Computed values

1. TiSnO4 [P63mc]: GGA-PBEsol (remark: doubtful: the cell and its end members may not have kept one structure) formation energy referenced to the P63/mmc phases of TiO2 and SnO2 -37.56 meV atom⁻¹
2. TiSn3O8 [P3m1]: GGA-PBEsol (remark: doubtful: the cell and its end members may not have kept one structure) formation energy referenced to the P63/mmc phases of TiO2 and SnO2 -15.65 meV atom⁻¹
3. Ti3SnO8 [P3m1]: MACE-MPA-0 (machine-learned potential) (remark: doubtful: the cell and its end members may not have kept one structure) formation energy referenced to the P63/mmc phases of TiO2 and SnO2 -22.36 meV atom⁻¹